Ag substituting for Pd (next to 4 Hf and 8 Pd) in HfPd6Al (P4/mmm) (1 in 24) was studied in r2SCAN+rVV10, where its ΔE_sub equals 0.78 eV.
Within GGA-PBEsol, a (001) surface slab of Rh3Ni4 (roughly 12 Å in thickness, a {100} face of the cubic parent, outermost rhodium substituted with cobalt) is found to have a workfunction of 4.71 eV.